Compound & Space group & Functional & Remark & ω_max(Γ) [cm^-1] \\
\hline
Pb2RuBiO6 & Fm-3m & MACE-MPA-0 (machine-learned potential) & without LO-TO splitting & 636 \\
AgPdSn & F-43m & GGA-PBEsol & without LO-TO splitting & 183 \\
Pb3Sn2HgS6 & C2/m & GGA-PBEsol & without LO-TO splitting & 235 \\
VMoPt8 & P4/m & SevenNet-0 (machine-learned potential) & without LO-TO splitting & 168 \\